Simulation summary

trigonal Al1 H1 Si1 Sr1 (space group P3m1, trigonal), -1.5% biaxial strain in the (0001) plane / PBEsol+D3(BJ) / strain energy per atom: 4.788 meV per atom / average in-plane normal stress (+ tensile, − compressive): -2.923 GPa
trigonal C1 N1 Ru1 Ta1 (space group P3m1, trigonal) / DFT-PBEsol / density ρ: 12.20 g/cm³ / mean NN distance: 2.076 angstrom / unit-cell edge length a: 2.932 angstrom / lattice parameter c: 5.634 angstrom / ⟨d_NN⟩ (Ru site, 6-fold coordination): 2.211 angstrom
tetragonal Hf1 N3 Sn1 Ti1 (space group I4mm, tetragonal) / DFT-r2SCAN / density of states within about 0.2 eV of the Fermi energy: 0.344 states/eV per atom / Drude plasma energy ħω_p averaged over directions: 5.891 eV / ω_p (basal plane): 7.046 eV / c-axis Drude plasma frequency: 2.194 eV / direction-averaged ρλ: 10.02 10⁻¹⁶ Ω m² / resistivity–mean free path product in the basal plane: 7.002 10⁻¹⁶ Ω m²
tetragonal Mo1 Pd3 (space group I4/mmm, tetragonal) / LDA (VWN) / density of states within about 0.2 eV of the Fermi energy: 0.758 states/eV per atom / average Fermi velocity: 3.759 10⁵ m/s